gaseous TiH(iPr)3, name: hydridotriisopropyltitanium by B2GP-PLYP-D3(BJ)//ωB97X-D3(BJ) (remark: not checked against measurements; spin-contaminated) -> vertical ionization energy 8.44 eV
gaseous MoOCl(NEtMe), name: chloro(ethylmethylamido)oxomolybdenum by CCSD(T)//ωB97X-D3(BJ) (remark: not checked against measurements; a ground state's spin is unsure) -> vertical ionization energy 7.68 eV, adiabatic ionization energy 7.21 eV, vertical electron affinity 1.18 eV, adiabatic electron affinity 1.37 eV